{"compound": "trigonal Sn5SiGe6", "space_group": "P3m1", "system": "-3% biaxial strain in the (11-20) plane, other dimensions held", "method": "PBEsol", "remark": "doubtful", "ΔE vs. the undeformed cell [meV/atom]": 22.40}
{"compound": "hexagonal BP", "space_group": "P63/mmc", "system": "+0.5% uniaxial strain along [1-100]", "method": "GFN1-xTB (tight binding)", "ΔE vs. the undeformed cell [meV/atom]": 0.435, "σ_uniaxial (tensile > 0) [GPa]": 1.781}
{"compound": "Al2NP", "space_group": "R3m", "system": "+3% biaxial strain in the (0001) plane, other dimensions held", "method": "PBEsol", "ΔE vs. the undeformed cell [meV/atom]": 18.90, "average in-plane stress (σxx + σyy)/2 (tensile > 0) [GPa]": 6.654}
{"compound": "CoAl", "space_group": "P213", "system": "+0.5% uniaxial strain along [001]", "method": "SevenNet-l3i5 (machine-learned potential)", "ΔE vs. the undeformed cell [meV/atom]": 0.176, "σ_uniaxial (tensile > 0) [GPa]": 0.921}
{"compound": "hexagonal TiMoS4", "space_group": "P-6m2", "system": "-1% uniaxial strain along [1-100]", "method": "rev-vdW-DF2", "ΔE vs. the undeformed cell [meV/atom]": 1.000, "σ_uniaxial (tensile > 0) [GPa]": -1.631}
{"compound": "orthorhombic Si2GeO6", "space_group": "C222", "system": "+1% biaxial strain in the (100) plane", "method": "rigid-ion Morse (force field)", "ΔE vs. the undeformed cell [meV/atom]": 1.788, "average in-plane stress (σxx + σyy)/2 (tensile > 0) [GPa]": 1.927}
{"compound": "rutile FeF2", "space_group": "P42/mnm", "system": "+1.12% shear strain between [110] and [001]", "method": "HSE06", "remark": "doubtful: it includes the strain energy of another functional's geometry", "ΔE vs. the undeformed cell [meV/atom]": 0.210}
{"compound": "rock-salt CsCl", "space_group": "Fm-3m", "system": "+0.5% uniaxial strain along [111]", "method": "CHGNet 0.3.0 (machine-learned potential)", "ΔE vs. the undeformed cell [meV/atom]": 0.038, "σ_uniaxial (tensile > 0) [GPa]": 0.055}
{"compound": "Si3Sn", "space_group": "P-4m2", "system": "+0.8% biaxial strain in the (001) plane", "method": "MACE-MPA-0 (machine-learned potential)", "ΔE vs. the undeformed cell [meV/atom]": 0.911, "average in-plane stress (σxx + σyy)/2 (tensile > 0) [GPa]": 0.757}
{"compound": "Pb2SSe", "system": "sheet, +2% uniaxial strain in its plane, at right angles to a shortest lattice vector, other dimensions held", "method": "PET-OMat-S (machine-learned potential)", "ΔE vs. the undeformed cell [meV/atom]": 1.747, "uniaxial stress (tension positive) [N/m]": 0.560}
{"compound": "rhombohedral In2Ga2Sb3P", "space_group": "R3m", "system": "+1% biaxial strain in the (0001) plane", "method": "PBEsol+D3(BJ)", "remark": "doubtful: it includes the strain energy of another functional's geometry", "ΔE vs. the undeformed cell [meV/atom]": 12.33}
{"compound": "tetragonal Mg2CdZnS4", "space_group": "I-42m", "system": "-1.2% biaxial strain in the (001) plane", "method": "PBE", "ΔE vs. the undeformed cell [meV/atom]": 1.336, "average in-plane stress (σxx + σyy)/2 (tensile > 0) [GPa]": -0.734}